* Au3KTe2 (P-3m1, #164): r2SCAN+rVV10 energy offset between the first and second valence bands 0.00 eV
* Cl6GaNaTh (P42nm, #102): r2SCAN+rVV10 energy offset between the first and second valence bands 0.00 eV
* ScAl2B28 (P1): DFT (r2SCAN) energy offset between the first and second valence bands 0.77 eV
* Hg2O3Te (Pma2, #28): r2SCAN+rVV10 energy offset between the first and second valence bands 0.42 eV